First-principles data

Within PBEsol, La5C [R-3m] is found to have a bulk modulus K of 31 GPa.
Within PBEsol, La3Bi2S [Immm] is found to have a bulk modulus K of 61 GPa.
LaYNi8Ge2 [Immm] was studied in MACE-MPA-0 (machine-learned potential), where its bulk modulus K equals 142 GPa.
BeZn2CdS4 [P-42m] was studied in PBEsol, where its bulk modulus K equals 78 GPa.